Simulation summary

Nb10Ge7 (P-31m), neutral Nb vacancy (site 2 of 3), 34-atom cell, Ge-rich / r²SCAN+SOC / formation energy E_f 1.02 eV
monoclinic In2 Sr2 Zn1 (C2/m), neutral zinc monovacancy, 30-atom supercell, referenced to the pure elements / MACE-MPA-0 (machine-learned potential) / formation energy E_f 1.03 eV
tetragonal Br1 Cl1 Li2 (P-4m2), neutral antisite bromine on the chlorine sublattice, 32-atom supercell, referenced to the pure elements / DFT (r2SCAN) / formation energy E_f 0.44 eV
orthorhombic O9 Pb3 Ti1 Zr2 (Amm2), neutral lead monovacancy (site 2 of 2), 30-atom supercell, referenced to the pure elements / DFT (PBEsol) / formation energy E_f 4.46 eV
rhombohedral Al1 In1 O2 (R-3m), neutral native oxygen interstitial, 28-atom supercell, referenced to the pure elements / DFT (PBEsol) / formation energy E_f -0.28 eV
Ga3Al4P7 (R3), neutral Al vacancy (site 1 of 2), 28-atom cell, from the pure elements / DFT (r2SCAN) / formation energy E_f 5.37 eV
tetragonal Au1 Pt3 Si4 Sr2 (P-4m2), neutral silicon monovacancy (site 2 of 3), 40-atom supercell, referenced to the pure elements / r²SCAN+SOC (remark: doubtful: it includes the strain energy of another functional's geometry) / formation energy E_f 1.46 eV
tetragonal In3 Pt1 Ti12 (P4/mmm), neutral titanium monovacancy (site 4 of 5), 32-atom supercell, referenced to the pure elements / DFT (r2SCAN) / formation energy E_f 1.62 eV
Y4P3Se (I4/mmm), neutral P vacancy (site 1 of 2), 32-atom cell, from the pure elements / DFT (r2SCAN) / formation energy E_f 4.24 eV
tetragonal Nb1 Pd2 Pt5 (I4/mmm), neutral antisite niobium on the palladium sublattice, 32-atom supercell, referenced to the pure elements / DFT (PBEsol) / formation energy E_f -2.07 eV
Ag2Al (Cm), neutral Al-on-Ag antisite (site 4 of 4), 36-atom cell, Al-rich / MACE-MPA-0 (machine-learned potential) / formation energy E_f -0.02 eV
monoclinic Cd2 Mg1 S7 Zn4 (Cm), neutral sulfur monovacancy (site 6 of 7), 28-atom supercell, referenced to the pure elements / hybrid DFT (HSE06) / formation energy E_f 3.17 eV
monazite-type calcium sulfate, neutral native oxygen interstitial, 24-atom supercell, referenced to the pure elements / hybrid DFT (HSE06) / formation energy E_f 2.83 eV
HgO (C2/c), neutral O vacancy, 36-atom cell, Hg-rich / HSE06+D3(BJ) (remark: doubtful: it includes the strain energy of another functional's geometry) / formation energy E_f 0.57 eV
tetragonal As1 Ga4 N1 P2 (P-4m2), neutral arsenic monovacancy, 32-atom supercell, referenced to the pure elements / PBEsol+D3(BJ) (remark: doubtful: it includes the strain energy of another functional's geometry) / formation energy E_f 2.71 eV
rhombohedral N6 Nb5 Zr1 (R32), neutral oxygen in an interstitial position, 48-atom supercell, referenced to the pure elements / DFT (r2SCAN) / formation energy E_f 0.66 eV
FeCo2S4 (I41/amd), neutral Fe-on-Co antisite, 28-atom cell, from the pure elements / hybrid DFT (HSE06) (remark: doubtful: it includes the strain energy of another functional's geometry) / formation energy E_f 0.70 eV
rhombohedral H2 Hf1 Se1 (R3m), neutral hydrogen monovacancy (site 1 of 2), 32-atom supercell, referenced to the pure elements / DFT (LDA) (remark: doubtful: it includes the strain energy of another functional's geometry) / formation energy E_f 1.04 eV
triclinic Ge1 Si5 Ti2 V8 (P1), neutral hydrogen in an interstitial position, 32-atom supercell, referenced to the pure elements / DFT (r2SCAN) / formation energy E_f -0.27 eV
monoclinic Cd3 Hg1 Te6 Zn2 (Pm), neutral zinc monovacancy (site 2 of 2), 24-atom supercell, referenced to the pure elements / DFT (r2SCAN) / formation energy E_f 2.51 eV
hexagonal Bi1 In1 Mg14 (P-6m2), neutral native indium interstitial, 48-atom supercell, referenced to the pure elements / r²SCAN+SOC (remark: doubtful: it includes the strain energy of another functional's geometry) / formation energy E_f 1.69 eV
monoclinic C1 O8 Rb3 V1 (Cm), neutral oxygen monovacancy (site 4 of 6), 26-atom supercell, referenced to the pure elements / hybrid DFT (HSE06) / formation energy E_f 4.66 eV
Ga2AlBAs4 (R3m), neutral B vacancy, 72-atom cell, from the pure elements / DFT (PBEsol) (remark: doubtful) / formation energy E_f -0.02 eV
trigonal Cl6 Cs2 Th1 (P-3m1), neutral native chlorine interstitial, 27-atom supercell, referenced to the pure elements / DFT (PBEsol) / formation energy E_f 1.07 eV
trigonal Ba2 In1 Pt4 Sn1 (P-3m1), neutral antisite tin on the platinum sublattice (next to 3 Pt and 3 Sn), 32-atom supercell, referenced to the pure elements / PET-OMat-S (machine-learned potential) / formation energy E_f 0.77 eV
cubic Co1 Fe1 Ta1 Ti1 (F-43m), neutral tantalum monovacancy, 32-atom supercell, referenced to the pure elements / r²SCAN+rVV10 (remark: doubtful: it includes the strain energy of another functional's geometry) / formation energy E_f 3.37 eV
trigonal Ir1 La1 O6 Sb1 (P312), neutral native oxygen interstitial, 27-atom supercell, referenced to the pure elements / DFT (PBEsol) / formation energy E_f 0.96 eV
rhombohedral Al3 Pt1 Ta2 (R-3m), neutral antisite platinum on the aluminum sublattice, 24-atom supercell, referenced to the pure elements / SevenNet-l3i5 (machine-learned potential) / formation energy E_f -0.87 eV
Zr4RhGa (I422), neutral O interstitial, 24-atom cell, from the pure elements / BLYP (remark: doubtful: it includes the strain energy of another functional's geometry) / formation energy E_f -4.40 eV
tetragonal Au1 Pd5 Sr8 (I-4), neutral antisite gold on the palladium sublattice (site 2 of 2), 28-atom supercell, referenced to the pure elements / DFT (r2SCAN) / formation energy E_f -0.39 eV
Ta4CuTe4Se4 (F-43m), neutral Se-on-Te antisite, 52-atom cell, from the pure elements / hybrid DFT (HSE06) (remark: doubtful: it includes the strain energy of another functional's geometry) / formation energy E_f -0.33 eV
monoclinic As2 Bi1 La4 Sb1 (P2/m), neutral hydrogen in an interstitial position, 32-atom supercell, referenced to the pure elements / hybrid DFT (HSE06) (remark: doubtful: it includes the strain energy of another functional's geometry) / formation energy E_f 0.70 eV